{"compound": "Rh2 Ta1 V5", "space_group": "P-4m2, No. 115", "system": "neutral rhodium on the vanadium site (Rh(V)) (site 1 of 2), supercell size: 32 atoms, reference: pure elements", "method": "BEEF-vdW", "remark": "doubtful: it includes the strain energy of another functional's geometry", "formation energy [eV]": -0.2}
{"compound": "As3 Ga8 P2 Sb3", "space_group": "Pm, No. 6", "system": "neutral gallium on the phosphorus site (Ga(P)) (site 1 of 2), supercell size: 32 atoms, reference: pure elements", "method": "HSE06 hybrid DFT", "remark": "doubtful: it includes the strain energy of another functional's geometry", "formation energy [eV]": 2.0}
{"compound": "As1 La1 O1 Rh1", "space_group": "P4/nmm, No. 129", "system": "neutral vacancy on the lanthanum sublattice (V(La)), supercell size: 32 atoms, reference: pure elements", "method": "HSE06 hybrid DFT", "remark": "doubtful: it includes the strain energy of another functional's geometry", "formation energy [eV]": 6.2}
{"compound": "Sc3RuCo2Ga3", "space_group": "P31m", "system": "neutral Ru-on-Ga antisite, 27-atom cell, from the pure elements", "method": "r2SCAN+rVV10", "remark": "doubtful: it includes the strain energy of another functional's geometry", "formation energy [eV]": 1.4}
{"compound": "Al2 N3 Sc1", "space_group": "P3m1, No. 156", "system": "neutral scandium on the aluminum site (Sc(Al)) (site 3 of 4), supercell size: 48 atoms, reference: pure elements", "method": "HSE06 hybrid DFT", "remark": "doubtful: it includes the strain energy of another functional's geometry", "formation energy [eV]": -0.4}
{"compound": "Rb3BiF6", "space_group": "R3", "system": "neutral Rb vacancy (site 1 of 3), 30-atom cell, from the pure elements", "method": "r2SCAN meta-GGA", "formation energy [eV]": 4.8}
{"compound": "In5Ga2As7", "space_group": "R3m", "system": "neutral In vacancy (site 2 of 5), 42-atom cell, from the pure elements", "method": "DFT (PBEsol)", "remark": "doubtful: it relaxed to a cell whose proportions differ from the given one's by over 8%", "formation energy [eV]": 3.0}
{"compound": "Pb2 S3 Se3 Sn4", "space_group": "P3m1, No. 156", "system": "neutral sulfur on the tin site (S(Sn)) (site 4 of 4), supercell size: 36 atoms, reference: pure elements", "method": "WC", "remark": "doubtful: it includes the strain energy of another functional's geometry", "formation energy [eV]": 2.1}
{"compound": "Li3TaO4", "space_group": "P2/c", "system": "neutral Li vacancy (site 4 of 6), 48-atom cell, from the pure elements", "method": "vdW-DF", "remark": "doubtful: it includes the strain energy of another functional's geometry", "formation energy [eV]": 4.9}
{"compound": "Ga1 In7 S2 Se6", "space_group": "P3m1, No. 156", "system": "neutral gallium on the indium site (Ga(In)) (site 7 of 7), supercell size: 48 atoms, reference: pure elements", "method": "rVV10", "formation energy [eV]": -0.1}
{"compound": "Ir1 Ta7", "space_group": "Pm-3, No. 200", "system": "neutral vacancy on the iridium sublattice (V(Ir)), 32-atom supercell, Ta-rich conditions", "method": "SevenNet-0 (machine-learned potential)", "formation energy [eV]": 2.9}
{"compound": "Zr3ZnIn2", "space_group": "P4/mmm", "system": "neutral Zn vacancy, 24-atom cell, from the pure elements", "method": "DFT-LDA", "remark": "doubtful: it includes the strain energy of another functional's geometry", "formation energy [eV]": 2.4}
{"compound": "Ag1 La2 Ni4 P3", "space_group": "P-4m2, No. 115", "system": "neutral vacancy on the nickel sublattice (V(Ni)) (site 1 of 3), supercell size: 30 atoms, reference: pure elements", "method": "SevenNet-0 (machine-learned potential)", "formation energy [eV]": 0.6}
{"compound": "Hf3ZrSb2As2", "space_group": "P3m1", "system": "neutral As vacancy (next to 3 Hf and 3 Zr), 32-atom cell, from the pure elements", "method": "DFT (PBEsol)", "formation energy [eV]": 4.3}
{"compound": "Co1 O2 Zn1", "space_group": "Pc, No. 7", "system": "neutral cobalt on the zinc site (Co(Zn)), supercell size: 32 atoms, reference: pure elements", "method": "DFT (PBEsol)", "formation energy [eV]": 1.7}
{"compound": "In1 Pd2 Sr1", "space_group": "P6_3/mmc, No. 194", "system": "neutral vacancy on the strontium sublattice (V(Sr)), supercell size: 32 atoms, reference: pure elements", "method": "r2SCAN+SOC", "remark": "doubtful: it includes the strain energy of another functional's geometry", "formation energy [eV]": 3.5}
{"compound": "Nb2 Se8 Ta1 W1", "space_group": "Pmm2, No. 25", "system": "neutral tungsten on the tantalum site (W(Ta)), supercell size: 48 atoms, reference: pure elements", "method": "r2SCAN+SOC", "remark": "doubtful: it includes the strain energy of another functional's geometry", "formation energy [eV]": 0.8}
{"compound": "Ni4 Si4 V3", "space_group": "Immm, No. 71", "system": "neutral vacancy on the nickel sublattice (v(Ni)), supercell size: 33 atoms, reference: pure elements", "method": "DFT (PBEsol)", "formation energy [eV]": 1.4}
{"compound": "Ba3Nb4O12", "space_group": "Im-3m", "system": "neutral H interstitial, 38-atom cell, from the pure elements", "method": "r2SCAN+SOC", "remark": "doubtful: it includes the strain energy of another functional's geometry", "formation energy [eV]": 1.0}
{"compound": "Cl5 Cs2 O1 Ta1", "space_group": "I4mm, No. 107", "system": "neutral vacancy on the oxygen sublattice (V(O)), supercell size: 36 atoms, reference: pure elements", "method": "SevenNet-0 (machine-learned potential)", "formation energy [eV]": 3.8}
{"compound": "Pd4 Sn7 Sr3", "space_group": "P-1, No. 2", "system": "neutral vacancy on the tin sublattice (V(Sn)) (5-fold site), supercell size: 28 atoms, reference: pure elements", "method": "rMS-RPBEl", "remark": "doubtful: it includes the strain energy of another functional's geometry", "formation energy [eV]": 1.5}
{"compound": "Be1 Cr1 La3 S7", "space_group": "P6_3, No. 173", "system": "neutral vacancy on the sulfur sublattice (V(S)) (site 2 of 3), supercell size: 24 atoms, reference: pure elements", "method": "r2SCAN meta-GGA", "remark": "not the ground state", "formation energy [eV]": 3.2}
{"compound": "As1 Hf4 N2 Sn1", "space_group": "P-6m2, No. 187", "system": "neutral vacancy on the hafnium sublattice (V(Hf)) (site 2 of 2), supercell size: 32 atoms, reference: pure elements", "method": "DFT (PBEsol)", "remark": "doubtful", "formation energy [eV]": 2.1}
{"compound": "Ag5 La4 Pd2", "space_group": "P-1, No. 2", "system": "neutral vacancy on the silver sublattice (V(Ag)) (site 3 of 3), supercell size: 33 atoms, reference: pure elements", "method": "DFT (PBEsol)", "formation energy [eV]": 0.5}
{"compound": "Ga1 Mg1 Pd1", "space_group": "I4mm, No. 107", "system": "neutral palladium on the gallium site (Pd(Ga)), supercell size: 27 atoms, reference: pure elements", "method": "PET-MAD-S 1.6 (machine-learned potential)", "formation energy [eV]": -0.8}
{"compound": "Al3 Mg2 Rh1", "space_group": "P6_3/mmc, No. 194", "system": "neutral aluminum on the rhodium site (Al(Rh)), supercell size: 36 atoms, reference: pure elements", "method": "r2SCAN meta-GGA", "formation energy [eV]": 2.3}
{"compound": "Ir1 Mg6", "space_group": "Cmcm, No. 63", "system": "neutral vacancy on the iridium sublattice (V(Ir)), 42-atom supercell, Ir-rich conditions", "method": "DFT (PBEsol)", "formation energy [eV]": 1.7}
{"compound": "Pd1 Rh2 Sc4 Zn1", "space_group": "R-3m, No. 166", "system": "neutral palladium on the rhodium site (Pd(Rh)), supercell size: 32 atoms, reference: pure elements", "method": "r2SCAN meta-GGA", "formation energy [eV]": 0.2}
{"compound": "Co2 Y1 Zn10", "space_group": "C2/m, No. 12", "system": "neutral zinc on the cobalt site (Zn(Co)), supercell size: 26 atoms, reference: pure elements", "method": "SOGGA", "remark": "doubtful: it includes the strain energy of another functional's geometry", "formation energy [eV]": -0.3}
{"compound": "La3 Pd12 Ti1", "space_group": "P4/mmm, No. 123", "system": "neutral vacancy on the palladium sublattice (V(Pd)) (site 5 of 5), supercell size: 32 atoms, reference: pure elements", "method": "r2SCAN meta-GGA", "formation energy [eV]": 1.6}
{"compound": "Cu3 O2 Se2 Sr2", "space_group": "I4/mmm, No. 139", "system": "neutral vacancy on the selenium sublattice (V(Se)), supercell size: 36 atoms, reference: pure elements", "method": "SG4", "remark": "doubtful: it includes the strain energy of another functional's geometry", "formation energy [eV]": 3.0}
{"compound": "Al7 As5 P2", "space_group": "Imm2, No. 44", "system": "neutral vacancy on the phosphorus sublattice (V(P)), supercell size: 28 atoms, reference: pure elements", "method": "r2SCAN meta-GGA", "formation energy [eV]": 4.5}